Simulation summary

| formula | symmetry | system | theory | result |
|---|---|---|---|---|
| cubic ordered Al0.75Ga0.25As | P-43m | - | DFT (PBE) | incompressibility 66 GPa |
| rosiaite-type SrSb2O6(11-20) | - | 8.0 Å thin film | r2SCAN meta-GGA | conduction band minimum below the vacuum level 5.10 eV |
| ZrSnN2Cl2 | - | sheet | HSE06 hybrid DFT | conduction band minimum below the vacuum level 5.29 eV |
| orthorhombic TiPtSi2(010) | Pmc21 | 6.6 Å thin film | DFT (PBE) | E_vac − EF 4.81 eV |